Simulation summary

Formula; Case; Method; Remark; Fermi contact term for ⁶⁹Ga [MHz]; Ga-69 dipolar hyperfine constant A_dip (A∥ = A_iso + 2A_dip) [MHz]
GaN (gallium(III) nitride); defect pair of a manganese-on-gallium substitution and fluorine at an interstitial site (Mn_Ga–F_i), charge 0, spin 3/2, about Cs symmetry, nucleus: Ga with 4 N at 1.95 to 2.05 Å and 1 F at 2.04 Å, 3.15 Å from the atom with the most spin, mean of 2 alike; HSE; the isotropic part lacks core polarization; 14.6; 1.44